Computed values

| Formula | System | Method | d_Cl-Hf [Å] | Length of the Cl-Pd bond to the substrate [Å] | Height z (z = 0 at the top heavy atom of the adsorbate-free surface) [Å] |
|---|---|---|---|---|---|
| bare Pd(111) | Cl atom (bonded to Hf, and to Pd of the surface; one of 3 alike) of intact adsorbed HfCl4, coverage 0.95 per nm² | r2SCAN+rVV10 | 2.46 | 2.43 | 2.4 |